Calculated properties

Compound  Space group  Case  Theory  Remark  Formation enthalpy [eV]
YSc2AlN4  #12  neutral vacant Sc site, 32-atom cell, from the pure elements  PBEsol  doubtful  8.9
MnNi2Al4  #166  neutral vacant Mn site, 28-atom cell, from the pure elements  r2SCAN  -  0.4